DFT results

| Crystal | Symmetry | Functional | Remark | Bulk/shear modulus ratio | Longitudinal sound velocity [km s⁻¹] | Sound velocity vT (shear mode) [km s⁻¹] | Average sound velocity [km s⁻¹] | Debye temperature θD [K] | κph,min [W/(m K)] |
|---|---|---|---|---|---|---|---|---|---|
| ordered Ba₁.₅Sr₀.₅Cu | C2/m, #12 | r²SCAN+rVV10 | metallic, and in good metals electrons carry most of the heat | 1.61 | 2.36 | 1.38 | 1.53 | 130 | 0.23 |
| ordered KTe₀.₅S₁.₅ | P2₁/c, #14 | r²SCAN+rVV10 | - | 1.72 | 3.15 | 1.81 | 2.01 | 190 | 0.38 |